Calculated properties

CH2NC* → CHNC* + H* on the Sc/Si-terminated ScSi(010) surface (lattice constants c < a < b) was studied in harmonic transition-state theory on rev-vdW-DF2 (remark: this method missed its lab check on barriers; the program warned about an electronic state), where its log10 of the site-normalized backward rate constant in s⁻¹ at unit coverages, 300 °C equals 6.2.
Within harmonic transition-state theory on rev-vdW-DF2, the surface step CoCl2* + SiI3* → CoCl* + SiClI3* on the Co/Si-terminated (100) face of CoSi (remark: this method missed its lab check on barriers; an adsorbate has partly split; only an estimate, as no saddle converged; further bonds break past the saddle) is found to have a log10 of the site-normalized backward rate constant in s⁻¹ at unit coverages, 300 °C of 12.4.
the reaction HF* + O* → OH* + F* on Cu(111) was studied in harmonic transition-state theory on optB88-vdW//rev-vdW-DF2 (remark: the same calculation in rev-vdW-DF2 missed its lab check on barriers), where its log10 of the site-normalized backward rate constant in s⁻¹ at unit coverages, 300 °C equals 7.9.
the reaction CH3OH* + F* → CH3O* + HF* on Mo(110) was studied in harmonic transition-state theory on rev-vdW-DF2 (remark: this method missed its lab check on barriers), where its log10 of the site-normalized backward rate constant in s⁻¹ at unit coverages, 300 °C equals 9.6.
Within harmonic transition-state theory on RPBE//rev-vdW-DF2, the reaction cyclo[CH(Si)CHCHCHCH]* → (Cp)* + Si* on Si-terminated tetragonal MoSi2(112) (remark: the surface itself rearranges) is found to have a log10 of the site-normalized backward rate constant in s⁻¹ at unit coverages, 300 °C of 11.2.
the reaction CH3CNCH2* → CH2CNCH2* + H* on Ni/Si-terminated NiSi(111) was studied in harmonic transition-state theory on rev-vdW-DF2 (remark: this method missed its lab check on barriers; the surface itself rearranges), where its log10 of the site-normalized backward rate constant in s⁻¹ at unit coverages, 300 °C equals 3.2.
Within harmonic transition-state theory on rev-vdW-DF2, the reaction Al(hfac)Cl2* → AlCl2* + hfac* on Al-terminated θ-CuAl2(001) (hfac: hexafluoroacetylacetonate) (remark: this method missed its lab check on barriers; the surface itself rearranges; DFT didn't follow the whole path) is found to have a log10 of the site-normalized backward rate constant in s⁻¹ at unit coverages, 300 °C of 4.2.
Within harmonic transition-state theory on r2SCAN+rVV10//rev-vdW-DF2, Co(C2H4)Cl* → CoCl* + C2H4* on Al/Co-terminated CoAl(110) (remark: the same calculation in rev-vdW-DF2 missed its lab check on barriers; the energy of spin polarization is rev-vdW-DF2's; the program warned about an electronic state; may be too high, as its change with spin is borrowed; the slab's lower magnetic state isn't used) is found to have a log10 of the site-normalized backward rate constant in s⁻¹ at unit coverages, 300 °C of 5.8.
the reaction hfac* + HCOOH* → Hhfac* + HCOO* on Rh(111) (Hhfac: hexafluoroacetylacetone (enol), hfac: hexafluoroacetylacetonate) was studied in harmonic transition-state theory on r2SCAN+rVV10//rev-vdW-DF2 (remark: the same calculation in rev-vdW-DF2 missed its lab check on barriers; the slab's lower magnetic state isn't used), where its log10 of the site-normalized backward rate constant in s⁻¹ at unit coverages, 300 °C equals 8.7.
Within harmonic transition-state theory on RPBE//rev-vdW-DF2, the dissociation of adsorbed W(CH3NCH2) into adsorbed W and adsorbed CH3NCH2 on the Si-terminated (112) surface of tetragonal WSi2 (remark: the surface itself rearranges; an earlier saddle may be higher) is found to have a log10 of the site-normalized backward rate constant in s⁻¹ at unit coverages, 300 °C of 9.5.
Within harmonic transition-state theory on optB88-vdW//rev-vdW-DF2, SiHCl3_ads → SiHCl2_ads + Cl_ads on silicon-terminated TiSi2(111) with the C54 structure (remark: the same calculation in rev-vdW-DF2 missed its lab check on barriers; a lower path, on which other bonds change too, may exist) is found to have a log10 of the site-normalized backward rate constant in s⁻¹ at unit coverages, 300 °C of 2.4 and a log10 of the reactive sticking coefficient at 300 °C of -6.1.
Within harmonic transition-state theory on RPBE//rev-vdW-DF2, the surface dissociation step P2(ad) → 2 P(ad) on iridium(211) is found to have a log10 of the site-normalized backward rate constant in s⁻¹ at unit coverages, 300 °C of -0.4.
Within harmonic transition-state theory on RPBE//rev-vdW-DF2, the reaction SiF3CH3* → SiF2CH3* + F* on Ru/Si-terminated CsCl-type RuSi(110) is found to have a log10 of the site-normalized backward rate constant in s⁻¹ at unit coverages, 300 °C of 1.2 and a log10 of the reactive sticking coefficient at 300 °C of -18.4.
the reaction HCOOH* → HCO* + OH* on Ru(10-15) precovered with 0.6 cymene per nm² (1.69 nm² cell, cymene: p-cymene) was studied in harmonic transition-state theory on rev-vdW-DF2 (remark: this method missed its lab check on clean surfaces' barriers; the search may have missed a lower arrangement of the layer), where its log10 of the site-normalized backward rate constant in s⁻¹ at unit coverages, 300 °C equals -0.4.
SiFN(CH3)2(ads) → N(CH3)2(ads) + SiF(ads) on RhSi(011) with Si termination, MnP structure type, axes b < a < c was studied in harmonic transition-state theory on rev-vdW-DF2 (remark: this method missed its lab check on barriers; a lower minimum than the products' lies just after the saddle), where its log10 of the site-normalized backward rate constant in s⁻¹ at unit coverages, 300 °C equals 11.7.
the reaction AlH(CH3)2Br* + TiBr3* → Al(CH3)2Br* + TiHBr3* on Al-terminated γ-TiAl(110) was studied in harmonic transition-state theory on r2SCAN+rVV10//rev-vdW-DF2 (remark: the same calculation in rev-vdW-DF2 missed its lab check on barriers; close to its periodic image, so may depend on the cell's size; the barrier may be far too high, as the path may not begin at the reactant's lowest pose; only an estimate, as no saddle converged; the slab's lower magnetic state isn't used), where its log10 of the site-normalized backward rate constant in s⁻¹ at unit coverages, 300 °C equals 4.7.
Within harmonic transition-state theory on RPBE//rev-vdW-DF2, the reaction Al(CH3)2* + TiCl4* → Al(CH3)2Cl* + TiCl3* on Al-terminated Al3Ti(110) (remark: an adsorbate has partly split; further bonds break past the saddle) is found to have a log10 of the site-normalized backward rate constant in s⁻¹ at unit coverages, 300 °C of 10.0.
Within harmonic transition-state theory on RPBE//rev-vdW-DF2, the reaction H2O* + O* → 2 OH* on Mo/N-terminated β-Mo2N(001) (remark: a lower minimum than the products' lies just after the saddle; no saddle, as the path falls straight to the products) is found to have a log10 of the site-normalized backward rate constant in s⁻¹ at unit coverages, 300 °C of 11.9.
the reaction AlCl2I* → AlClI* + Cl* on Al/Ni-terminated NiAl(110) was studied in harmonic transition-state theory on RPBE//rev-vdW-DF2, where its log10 of the site-normalized backward rate constant in s⁻¹ at unit coverages, 300 °C equals 11.3 and its log10 of the reactive sticking coefficient at 300 °C equals -1.7.
Within harmonic transition-state theory on r2SCAN+rVV10//rev-vdW-DF2, the reaction RhCl3* + Al* → RhCl2* + AlCl* on Al/Rh-terminated RhAl(110) (remark: the same calculation in rev-vdW-DF2 missed its lab check on barriers; no saddle was found on the path) is found to have a log10 of the site-normalized backward rate constant in s⁻¹ at unit coverages, 300 °C of -2.1.
Within harmonic transition-state theory on optB88-vdW//rev-vdW-DF2, loss of one H atom from adsorbed CH3C(O)CHCC to the surface, forming CH2C(O)CHCC* and H*, on Si-terminated CoSi2(111) (remark: the same calculation in rev-vdW-DF2 missed its lab check on barriers) is found to have a log10 of the site-normalized backward rate constant in s⁻¹ at unit coverages, 300 °C of 6.1.
Within harmonic transition-state theory on rev-vdW-DF2, the decomposition of surface-bound RuH2(PF3) to surface-bound RuH2 and PF3 on aluminum-terminated RuAl(100) (remark: this method missed its lab check on barriers; an adsorbate has partly split) is found to have a log10 of the site-normalized backward rate constant in s⁻¹ at unit coverages, 300 °C of 0.1.
the decomposition of the BN adsorbate to B and N adatoms on silicon-terminated TaSi2(10-12) was studied in harmonic transition-state theory on rev-vdW-DF2 (remark: this method missed its lab check on barriers; the surface itself rearranges), where its log10 of the site-normalized backward rate constant in s⁻¹ at unit coverages, 300 °C equals 4.2.
Within harmonic transition-state theory on RPBE//rev-vdW-DF2, the reaction Al(CH3)2* + WOF4* → Al(CH3)2F* + WOF3* on W(110) (remark: a bond is so stretched that an adsorbate may be little more than its pieces; only an estimate, as no saddle converged) is found to have a log10 of the site-normalized backward rate constant in s⁻¹ at unit coverages, 300 °C of 1.6.
Within harmonic transition-state theory on r2SCAN+rVV10//rev-vdW-DF2, TaHCl4* + H* → TaCl4* + H2* on Al-terminated Al3Ta(110) (remark: the same calculation in rev-vdW-DF2 missed its lab check on barriers; the program warned about an electronic state) is found to have a log10 of the site-normalized backward rate constant in s⁻¹ at unit coverages, 300 °C of -1.4.
the reaction SiH2I2(a) → SiH2I(a) + I(a) on δ-Ni2Si(100), Ni termination, b < a < c axis convention was studied in harmonic transition-state theory on RPBE//rev-vdW-DF2 (remark: a pose with a barely broken bond is lower; it probably has a faster way to split), where its log10 of the site-normalized backward rate constant in s⁻¹ at unit coverages, 300 °C equals 1.1.
Within harmonic transition-state theory on optB88-vdW//rev-vdW-DF2, the reaction Pt(CH3)3* → Pt(CH3)2* + CH3* on Si-terminated PtSi(011) (axes b < a < c) (remark: the same calculation in rev-vdW-DF2 missed its lab check on barriers; a pose with a barely broken bond is lower; no saddle was found on the path) is found to have a log10 of the site-normalized backward rate constant in s⁻¹ at unit coverages, 300 °C of -1.0.